Simulation summary

Compound  Space group  System  Method  Remark  Result
BN  F-43m  substitutional zinc impurity at the boron site, charge +1, spin 1, about C3v symmetry, nucleus: N with 3 B at 1.52 to 1.54 Å and 1 Zn at 1.83 Å, with the most spin, mean of 3 alike  PBEsol on HSE06 geometries  -  isotropic ¹⁴N hyperfine coupling a 2.51 MHz; axial ¹⁴N hyperfine coupling b (A∥ = a + 2b) 4.94 MHz; quadrupole coupling eQVzz/h of ¹⁴N 0.20 MHz; net spin on the atom (in its Voronoi cell) 0.195 electrons
transition state for diffusion of Si into the ferromagnetic Ni(100) surface  -  1.8 Si atoms/nm², between its most stable site on the surface and that 2.15 to 4.3 Å deep  rev-vdW-DF2  the saddle leads to a state with a displaced host atom  height of Si above the clean surface's top atoms -3.68 Å; distance from Si to the nearest Ni 2.04 Å; Bader charge of Si 1.15 e; change in the slab's magnetic moment -2.6 μB